DFT results

Compound	Symmetry	Case	Method	Remark	Result
single gas-phase pair of neutral Co and I atoms	-	lowest electronic state found, relative to the separate atoms	scalar-relativistic ωB97M-V	not checked against measurements	interaction energy (2.2 Å apart) -2.391 eV
diamond cubic Si	Fd-3m	B on Si's site next to interstitial Mn, charge 0, spin 2, about Cs symmetry, nucleus: B with 4 Si at 2.08 to 2.15 Å and 1 Mn at 2.25 Å, part of the defect, 2.25 Å from the atom with the most spin	DD-PBE0 on HSE06 geometries	-	isotropic ¹¹B hyperfine coupling a -5.17 MHz; axial ¹¹B hyperfine coupling b (A∥ = a + 2b) 0.77 MHz; quadrupole coupling eQVzz/h of ¹¹B -0.53 MHz; net spin on the atom (in its Voronoi cell) 0.063 electrons
tantalum nitride	Fm-3m	in tension along [110], other stresses relaxed	r²SCAN	in r2SCAN the structure is unstable, or nearly so, even before it's strained	strain energy (at 7.5% tensile strain) 28.0 meV/atom
amorphous InGaZnO4 with a low mass density of 5.53 g cm⁻³	-	O atom (of a hydroxyl; neighbours Ga at 1.88 Å (which has 4 O), Zn at 2.09 Å (4 O), Zn at 2.12 Å (5 O); H at 0.976 Å; 0.98 Å from the defect) at interstitial H (charge +1; as a hydroxyl; nearest metals Ga at 2.3 Å, Zn at 2.6 Å, Zn at 2.7 Å, Ga at 2.9 Å and In at 3.1 Å), 1 eV broadening, energy scale calibrated to ZnO's measured peak	r2SCAN with a full core hole	not checked against measurements; a learned potential made the glass	peak cross-section of the O K-edge absorption (the only peak) 1.84 Mb